[DFT (PBE)] InB5P6 (Amm2): calculated band gap = 0.00 eV
[HSE06 hybrid DFT] KLaHfO4 (P4/nmm): calculated band gap = 5.07 eV
[HSEsol] NaH2N (P4_2/ncm): calculated band gap = 3.87 eV
[DFT (PBEsol)] HfTiN2 (C2/m), on the lattice of HfZrN2: calculated band gap = 0.00 eV
[HSE06 hybrid DFT] BaIn2HfO6 (P4/mmm): calculated band gap = 2.30 eV
[PBE+U] Ti2TaNbO8 (C2/m): calculated band gap = 0.00 eV
[GW (G₀W₀@PBE)] CsAu3O2 (P-3m1): calculated band gap = 3.30 eV
[HSE06@PBE] GeBiSbTe4, nanosheet, +3% uniaxial strain along the shortest lattice vector, other dimensions fixed: calculated band gap = 0.58 eV
[PBE+U] TiGeO4 (Cmmm), under biaxial strain of +1% in the (100) plane: calculated band gap = 1.16 eV
[PBE0@PBE] SnSi5C6 (Pm), (001) in-plane biaxial strain of +1.5%, no out-of-plane cell relaxation: calculated band gap = 2.52 eV
[DFT (PBEsol)] InAlPAs (Pm), +3% uniaxial strain parallel to [010]: calculated band gap = 0.91 eV
[PBE0] Bi2FeAlO6 (R3), +3% uniaxial strain parallel to [0001]: calculated band gap = 3.94 eV